Calculated properties

According to r²SCAN, In3Ir2MgCa2 [Cm, #8] has a bulk resistivity times mean free path along the axis where the product is largest of 67.1 ×10⁻¹⁶ Ω m².

According to r²SCAN, Ce2PH4 [R-3m, #166] has a bulk resistivity times mean free path along the axis where the product is largest of 706 ×10⁻¹⁶ Ω m².

According to r²SCAN, Ru12Ca2P7 [P-6, #174] has a bulk resistivity times mean free path along the axis where the product is largest of 82.5 ×10⁻¹⁶ Ω m².

According to r²SCAN, InIr5Sc6 [Immm, #71] has a bulk resistivity times mean free path along the axis where the product is largest of 46.3 ×10⁻¹⁶ Ω m².

According to r²SCAN+rVV10, RhCa2Sb2 [C2/m, #12] has a bulk resistivity times mean free path along the axis where the product is largest of 38.1 ×10⁻¹⁶ Ω m².

According to r²SCAN, Al3Cr4V2C3 [C2/c, #15] has a bulk resistivity times mean free path along the axis where the product is largest of 82.9 ×10⁻¹⁶ Ω m².

According to r²SCAN, Sn4RhSc [I4/mcm, #140] has a bulk resistivity times mean free path along the axis where the product is largest of 28.7 ×10⁻¹⁶ Ω m².

At the r²SCAN level, AlPt4Sc2La [R-3m, #166] shows a bulk resistivity times mean free path along the axis where the product is largest of 20.2 ×10⁻¹⁶ Ω m².

According to r²SCAN, Ga4Pd3MgSr2 [P-4m2, #115] has a bulk resistivity times mean free path along the axis where the product is largest of 21.4 ×10⁻¹⁶ Ω m².

According to r²SCAN, Al2Pd3Sc3 [P6_3/mcm, #193] has a bulk resistivity times mean free path along the axis where the product is largest of 21.9 ×10⁻¹⁶ Ω m².

At the r²SCAN level, Zn2PtNi [Pmmn, #59] shows a bulk resistivity times mean free path along the axis where the product is largest of 14.9 ×10⁻¹⁶ Ω m².

According to r²SCAN, MgV2Pt9 [P4/mmm] has a bulk resistivity times mean free path along the axis where the product is largest of 23.7 ×10⁻¹⁶ Ω m².

At the r²SCAN level, Al6Pt4Ba [P-6m2, #187] shows a bulk resistivity times mean free path along the axis where the product is largest of 29.9 ×10⁻¹⁶ Ω m².

According to r²SCAN, Sn4Ni4Sr3 [Immm, #71] has a bulk resistivity times mean free path along the axis where the product is largest of 51.3 ×10⁻¹⁶ Ω m².

At the r²SCAN level, Pt5Pd2Co2 [P-1, #2] shows a bulk resistivity times mean free path along the axis where the product is largest of 13.6 ×10⁻¹⁶ Ω m² and a spin polarization of the current of 19 %.

According to r²SCAN, GaCo2Y2 [Immm, #71] has a bulk resistivity times mean free path along the axis where the product is largest of 38.8 ×10⁻¹⁶ Ω m² and a spin polarization of the current of 46 %.